Compound	Space group	System	Theory	Result
Ge2Si	I-4m2	+1% biaxial strain in the (110) plane	PBEsol	hole mass (harmonic mean over directions) 0.093 m_e; energy relative to the unstrained cell 1.902 meV/atom; mean in-plane stress, positive in tension 1.379 GPa
In5Al2SbAs6	Imm2, orthorhombic	-	PET-OMAD-S+D3(BJ) (machine-learned potential)	lowest optical phonon at the zone centre (negative if imaginary) 29.84 cm⁻¹
PtPdNi2Si2Ge2	Pm, monoclinic	-	PBEsol	formation energy -0.52 eV per atom
InB2N2P	P3m1, trigonal	-	rev-vdW-DF2	volume 10.3 Å³ per atom